Computed values

| Crystal | Case | Functional | Remark | Result |
|---|---|---|---|---|
| amorphous Si2N2O with NH2, OH and NH surface densities of 1.7, 3.4 and 3.4 nm⁻², respectively | etch step (*N)(*O)2Si(NH2) + HF(g) + H2O(g) → (*N)(*O)2SiF + H2O(g) + NH3(g) (HF replacing NH2, with H2O as the proton's relay), cleavage of the 1.71 Å bond of the Si initially coordinated by O at 1.63 and 1.64 Å and N at 1.71 and 1.72 Å, cell area 1.18 nm² | r²SCAN+rVV10 | not checked against measurements; one patch of a glass that a learned potential made; one site of one small amorphous model; the surface is metastable, as it has a lower form | coadsorption energy E_coads of both reactant molecules (negative = bound) -1.72 eV |
| hydrogen-terminated germanium (111) with one Ge-H bond per top-layer atom | etch step (*Ge)GeH2Cl + HF(g) + H2O(g) → *GeH + GeH2ClF(g) + H2O(g) (HF breaking the last Ge-Ge back bond, with H2O as the proton's relay), 1.25 nm² surface cell | RPBE//r²SCAN+rVV10 | not checked against measurements | coadsorption energy E_coads of both reactant molecules (negative = bound) -0.38 eV; E_rxn (non-interacting products minus non-interacting reactants) -0.20 eV; reaction energy from separated reactants to adsorbed products -0.06 eV; combined desorption energy of the two volatile products -0.14 eV |
| amorphous SiO2 with an OH coverage of 4.1 nm⁻² | etch step (*O)2SiF2 + HCl(g) + H2O(g) → (*O)SiClF2 + *OH + H2O(g) (HCl breaking the Si-O back bond, with H2O as the proton's relay; once the site has reacted with 1 HF), site with one Si atom initially bonded to two F (1.57, 1.58 Å) and two O (1.59, 1.61 Å), 1.45 nm² surface cell | rev-vdW-DF2//r²SCAN+rVV10 | not checked against measurements; a proton is already shared or passed in the adsorbed state; one patch of a glass that a learned potential made; one site of one small amorphous model; the surface is metastable, as it has a lower form | coadsorption energy of the two molecules before reaction (negative = bound) -1.17 eV |
| amorphous Si3N4 with 4.3 NH2 and 4.3 NH per nm² | etch step (*N)Si(OH)3 + H2O(g) + H2O(g) → *NH + H2O(g) + Si(OH)4(g) (H2O breaking the last Si-N back bond, with a second H2O as the proton's relay; once the site has reacted with 2 H2O), at the Si that starts bonded to O at 1.62, O at 1.64, O at 1.64 and N at 1.75 Å, whose 1.75 Å bond breaks, 1.16 nm² cell | rev-vdW-DF2//r²SCAN+rVV10 | not checked against measurements; one patch of a glass that a learned potential made; one site of one small amorphous model; the surface is metastable, as it has a lower form | coadsorption energy E_coads of both reactant molecules (negative = bound) -1.22 eV |